Simulation summary

When BaNi2Ge (space group R-3m, no. 166) is calculated with r2SCAN, the magnetic moment is 0.00 μ_B/atom.